First-principles data

[PBE] CoPt3Ni4Si8 (Pm): density of states within about 0.4 eV of the Fermi level = 0.296 states/eV per atom
[LDA] MnAuNiIn (P4/nmm, no. 129): density of states within about 0.4 eV of the Fermi level = 0.529 states/eV per atom, spin polarisation near the Fermi level = -14.46 %, largest spin moment on one atom = 3.549 μB